DFT results

crystal, space group, system, theory, remark, result, experimental value
As1 Nb1 Se5, -, ultrathin sheet, HSE12s, "doubtful: the k-mesh, or the interpolation on it, may be too coarse", WF 4.92 eV, -
Ge2 Zn2 Zr1(001) surface, Cmcm, 3.8 Å thin film, DFT (r2SCAN), doubtful, "near-Fermi-level density of states (DOS, window half-width ≈ 0.2 eV) 0.439 states/eV per atom", -
6R-TaSe2, R3m, -, r2SCAN+D3(BJ), -, "near-Fermi-level density of states (DOS, window half-width ≈ 0.4 eV) 0.533 states/eV per atom", -
Ag1 Au1 In2 Mg2 Te6, P1, -, DFT-LDA, doubtful: it includes the strain energy of another functional's geometry, MgAgInTe3–MgAuInTe3 mixing energy (Cm endmembers as reference) -3.586 meV per atom, -
Mo5 Nb2 V5, C2/m, -, HSE12s, -, "near-Fermi-level density of states (DOS, window half-width ≈ 0.4 eV) 0.740 states/eV per atom", -
ordered Hf0.75Ti0.25N, P4/mmm, "C_N (next to 2 Hf and 4 Ti), 1 in every 16 substituted", vdW-DF2, -, substitution energy 0.96 eV, -
WV2O6, P42/mnm, "(100) surface, 4.6 Å film", hybrid DFT (HSE06), -, ionization potential (IP) 6.77 eV, -
Sn5SSe4, I4/mmm, -, hybrid DFT (HSE06), doubtful: the gap is so narrow that the bands may be crossed or inverted, computed direct band gap 0.027 eV, -
InGaF6, R-3, "(11-20) surface, 5.2 Å film", HISS, -, ionization potential (IP) 12.33 eV, -
Nb1 Se8 W3, Pmm2, "I_Se (site 2 of 4), 1 in every 16 substituted", r2SCAN+D3(BJ), doubtful, b 12.85 Å, -
Br2 H1 K1(100) surface, I4/mcm, 7.3 Å thin film, DFT-LDA, doubtful: it includes the strain energy of another functional's geometry, surface energy σ 0.16 J/m^2, -
Cs2 I6 Ta1(111) surface, Fm-3m, 13.1 Å thin film, DFT (r2SCAN), -, average nearest-neighbor distance ⟨d_NN⟩ 3.072 Å; slab thickness d between the centres of the outermost atoms 9.989 Å; shortest interatomic contact 2.792 Å, -
Ca1 Ni1 O3, R-3c, -, DFT (PBEsol), without LO-TO splitting, top zone-centre optical mode 638 cm^-1, -
β-HgS, -, "Zr_Hg, x_Zr = 6.25%", DFT (r2SCAN), -, a-axis lattice constant 5.982 Å; mean distance between the dopant and its 4 nearest neighbours 2.440 Å; per-atom volume change ΔV/V_0 2.230 %, -
SrRhGa, P4/nmm, "(101) surface, 15.0 Å film", DFT-LDA, doubtful: it includes the strain energy of another functional's geometry, surface energy σ 1.21 J/m^2, -
O4 Ta1 Ti1(001) surface, P2/c, 5.0 Å thin film, optB88-vdW, -, net spin moment 0.09 Bohr magnetons per atom, -
Br5 Cs2 F1 Re1, I4mm, -, r2SCAN+D3(BJ), not the ground state, average electron effective mass 1.43 m₀, -
Ru1 Si2 Ta2, C2/m, "As_Si, 1 in every 12 substituted", hybrid DFT (HSE06), doubtful: it includes the strain energy of another functional's geometry, substitution energy 1.20 eV, -
Ag1 Au1 Sb2 Sn2, P-4m2, -, hybrid DFT (HSE06), -, bulk modulus B 62 GPa, -
Fe4 P2 Zr1, P42/mnm, -, DFT (r2SCAN), -, "near-Fermi-level density of states (DOS, window half-width ≈ 0.4 eV) 0.723 states/eV per atom; degree of spin polarisation around E_F -14.49 %; largest single-site spin moment (m_max) 1.841 μB", -
Sn1 Ti1 Zr1(10-10) surface, P-62m, 12.9 Å thin film, hybrid DFT (HSE06), -, computed bandgap 0.00 eV, -
In2Al3P5, Cm, -, RS-DDH, -, computed maximum bandgap in the neighbourhood of the Fermi energy 2.075 eV; computed highest occupied to lowest unoccupied eigenvalue gap 2.075 eV, -
rock-salt ScSe, Fm-3m, "Re substituting for Sc, 25% Re", DFT (r2SCAN), -, a-axis lattice constant 5.435 Å; mean distance between the dopant and its 6 nearest neighbours 2.675 Å; per-atom volume change ΔV/V_0 -1.352 %, -
Fe3Ge, Pm-3m, "Bi substituting for Fe, 4.17% Bi", PBEsol+DMFT, -, highest long-lived on-site d-electron moment in the paramagnetic (PM) phase 1.998 μB; largest unscreened (instantaneous) d-shell local moment 2.439 μB, -
In3GaPSb3, Cm, "(010) surface, 4.4 Å film", SevenNet-l3i5 (machine-learned potential), -, surface energy σ 0.34 J/m^2, -
CsCaI3, R-3c, -, hybrid DFT (HSE06), -, formation energy from the elements -1.85 eV per atom, -
P1 S1 Y1 Zn1, R-3m, "ultrathin sheet, 2L", DFT-LDA, -, ionization potential (IP) 6.29 eV, -
wolframite-type MgWO4, -, "Au_Mg, 1 in every 4 substituted", AM05, doubtful: it includes the strain energy of another functional's geometry, substitution energy 7.62 eV, -
Mg2SeIBr, C2/m, -, DFT-LDA, -, average volume per atom 24.9 Å³ per atom, -
In4N3As, P3m1, "(11-20) surface, 3.7 Å film", hybrid DFT (HSE06), -, ionization potential (IP) 5.82 eV, -
1T-SnSe2, P-3m1, -, r2SCAN+rVV10, -, a-axis lattice constant 3.829 Å; lattice constant c 6.232 Å, a = 3.811 Å (CdI2 type (C6))
ordered Rb0.8K0.2H, R-3m, "neutral Va_H (site 2 of 3), 40-site supercell", DD-RSH-CAM, -, computed maximum bandgap in the neighbourhood of the Fermi energy 2.887 eV; computed highest occupied to lowest unoccupied eigenvalue gap 2.390 eV; total magnetization of the cell 1 μB; largest single-site spin moment (m_max) 0.016 μB, -